Calculated properties

With transition-state theory on rev-vdW-DF2//r2SCAN+rVV10, we obtain for the reaction O-H* + Ru(cymene)(chd) → O-Ru(cymene)(chd·H)* (Ru(cymene)(chd) = (1,3-cyclohexadiene)(p-cymene)ruthenium) at a full inhibitor layer of acetic acid (bound by AcOH + OH* → C2H3O2* + H2O; 3.4 per nm²), less one molecule per cell, on amorphous SiO2 with 4.1 OH per nm² (1.45 nm² cell, gas at 10 Pa) (remark: not checked against measurements; an unconfirmed saddle; one patch of a glass that a learned potential made; the product can fall back, so it assumes a further step that takes 1 s; the slab has a lower form; with estimated vibrations) a log10 of the net rate per site in s⁻¹ at 150 °C, ignoring competing reactions of -16.4, a log10 of the net rate per site in s⁻¹ at 250 °C, ignoring competing reactions of -16.4 and a log10 of the net rate per site in s⁻¹ at 350 °C, ignoring competing reactions of -16.4.

With transition-state theory on r2SCAN+rVV10, we obtain for the reaction N-H* + MoCl5 → N-MoCl4* + HCl at a full inhibitor layer of pivalic acid (bound by tBuCOOH + NH2* → C5H9O2* + NH3; 3.4 per nm²) on a-Si₃N₄ with 4.3 NH₂/nm² and 4.3 NH/nm² (1.16 nm² surface unit cell, gas-phase pressure of 10 Pa) (remark: not checked against measurements; from a constrained structure, not a true saddle; its edge-sharing tetrahedra may be unusually reactive; one patch of a glass that a learned potential made; the final products' energy is unknown; the slab has a lower form; with estimated vibrations) a log10 of the net rate per site in s⁻¹ at 250 °C, ignoring competing reactions of -52.2, a log10 of the net rate per site in s⁻¹ at 400 °C, ignoring competing reactions of -41.0 and a log10 of the net rate per site in s⁻¹ at 550 °C, ignoring competing reactions of -33.9.